Computed values

According to r²SCAN on r²SCAN+rVV10 geometries, a Si atom (in CH3Cl2Si; bonded to C and 2 Cl, and to Ru of the surface) of reacted SiMeCl3 (split into CH3Cl2Si (on Ru) and Cl (on Ru)) on bare (0001)-oriented ruthenium surface (surface concentration Γ = 0.99 nm⁻²) (remark: other products may be lower) has a Bader effective charge of silicon in the ground state of 1.97 e, a Bader charge of Si with the core hole (hole charge included) of 1.11 e and a ΔN_Bader of the adsorbate (core-hole state minus ground state, overestimates charge transfer) of 1.13.

At the HSE level, lanthanum telluride (La2Te5) in Cmcm, #63 (r2SCAN-optimized geometry with lattice parameters a < c < b) (remark: without dispersion, so weakly bound layers or chains may lie too far apart) shows a G/A (ballistic) across (001) of 0.418 ×10¹⁵ S/m², a G/A (ballistic) across (100) of 0.417 ×10¹⁵ S/m², a G/A (ballistic) across (010) of 0.00256 ×10¹⁵ S/m², a G/A (ballistic) across (110) of 0.416 ×10¹⁵ S/m², a G/A (ballistic) across (101) of 0.346 ×10¹⁵ S/m² and a G/A (ballistic) across (011) of 0.416 ×10¹⁵ S/m².

According to TASK on r²SCAN+rVV10 geometries, (0001)-oriented wurtzite Al0.67Sc0.33N between shorted (111)-oriented aluminum electrodes (8 cation planes thick, ordered alloy with zigzag chains of the rarer cation, fcc Al strained to fit the film, abrupt single-domain model, with 1/3 F added for each outermost cation at its top interface, polarized toward the top interface) (remark: the same calculation in HSE06 missed its lab check; an electrode reconstructed) has an electron barrier Φe at the interface with negative bound polarization charge of 1.07 eV, a Φn (P pointing toward the interface) of 1.02 eV, a hole barrier height for polarization directed away from the interface of 2.78 eV and a Φp (P pointing toward the interface) of 2.82 eV.

According to r²SCAN, a Na_Ga center in alpha-Ga2O3 (charge state -2) has a Na off-centering distance d_off of 0.09 angstrom.

At the rev-vdW-DF2 on r²SCAN+rVV10 geometries level, the reaction Ti-O + H2O → Ti-OH + H-O of one molecule with one Ti-O bond in non-crystalline TiO2 (one bond chosen for a low-lying TS, d(Ti–O) = 1.88 Å, ∠Ti–O–Ti = 101° and 127° from this bond, 5 O on the attacked Ti, 3 Ti on the leaving O) (remark: not checked against measurements; a learned potential made the glass; other bonds change too; the search is unsure in glasses with a metal) shows an initial-state energy (molecule next to the bond) referenced to the free gas and the bare glass of -0.80 eV.

According to transition-state theory on optB88-vdW//r²SCAN+rVV10, the reaction aniline → NHPh* + H* (by N-H scission, opening one of the surface's Si-Si bonds) on Si(100)-(2×1), with one NH2 and one H on each dimer, and every NH2 on the same side of the row (1.18 nm² cell, gas at 10 Pa) (remark: r2SCAN+rVV10 missed its lab check on sticking probabilities; the product can fall back, so it assumes a further step that takes 1 s; the saddle covers only part of the step) has a log10(net TOF / s⁻¹) at 150 °C, without competing reactions of -7.6, a log10(net TOF / s⁻¹) at 250 °C, without competing reactions of -6.6, a log10(net TOF / s⁻¹) at 350 °C, without competing reactions of -7.3 and a log10(net TOF / s⁻¹) at 450 °C, without competing reactions of -8.1.

At the rev-vdW-DF2 level, MoF6 on Ir(111) precovered with 0.25 ML O in fcc sites, (2×2) cell (adsorbed as the whole molecule, 0.98 per square nanometre) (remark: partly dissociated, with a bond stretched by over 18%; a bond of the surface opens) shows a d_min(Mo_ads-O_surf) of 1.78 angstrom.

At the PBE0-D3(BJ) on r²SCAN+rVV10 geometries level, one He atom in non-crystalline Zr2Al2O7 (remark: not checked against measurements; a learned potential made the glass) shows an energy barrier for permeation from the gas phase to the highest saddle point on the most favourable path through the glass, median across 5 simulation cells of 1.94 eV and a diffusion energy barrier ΔE_diff (top of the easiest pathway through the glass, with the lowest-energy site as zero), median value for 5 cells of 1.58 eV.